DFT results

According to HSE06 ΔSCF on r²SCAN geometries, an O atom (neighbours Ga at 1.83 Å (which has 4 O), In at 2.10 Å (6 O), In at 2.20 Å (6 O)) in amorphous In-Ga-Zn-O (In:Ga:Zn = 3:2:1) (melt-quench model no. 2, without defects) (remark: not checked against measurements; a learned potential made the glass) has an O 1s XPS binding energy shift vs. the mean over O atoms in the defect-free film of -0.31 eV.